{"formula": "Pt2FeCr", "sg": "#123", "xc": "DFT-PBEsol", "density of states N(E) averaged over approximately E_F ± 0.4 eV [states/eV per atom]": 1.013, "largest single-site spin moment (m_max) [μB]": 2.773}
{"formula": "ordered InSe0.875S0.125", "sg": "#156", "xc": "PBE+D3(BJ)", "cell parameter a [Å]": 4.025, "c lattice constant [Å]": 33.01, "density [g/cm3]": 5.391, "mean nearest-neighbour distance [Å]": 2.648}
{"formula": "ordered Hf0.75Ti0.25N", "sg": "#221", "xc": "DFT-r2SCAN", "density of states N(E) averaged over approximately E_F ± 0.2 eV [states/eV per atom]": 0.360}
{"formula": "4H-SiC", "sg": "P63mc", "case": "+2.4% uniaxial strain along [1-100]", "xc": "DFT-PBEsol", "hole conductivity effective mass (directional harmonic mean) [m₀]": 0.709, "E(ε) − E(0) [meV/atom]": 8.011, "tension-positive uniaxial stress [GPa]": 10.84, "experimental value": "unstrained SiC (4H, P63mc): hole mass = 1 m_e (density-of-states)"}